Computed values

- diamond cubic silicon (Fd-3m), Cl–Se defect pair (Cl_i–Se_Si), charge 0, spin 1/2, about Cs symmetry, nucleus: Se with 3 Si at 2.41 to 2.47 Å and 1 Cl at 2.69 Å, part of the defect, 2.46 Å from the atom with the most spin: hybrid DFT (HSE06) (remark: probably depends on the cell's size; sensitive to the k-mesh; the isotropic part lacks core polarization; in a test radical the isotropic part was over 25% off the all-electron value) Fermi contact hyperfine parameter a of ⁷⁷Se 425 MHz, anisotropic ⁷⁷Se hyperfine coupling constant b (A∥ = a + 2b) 25.3 MHz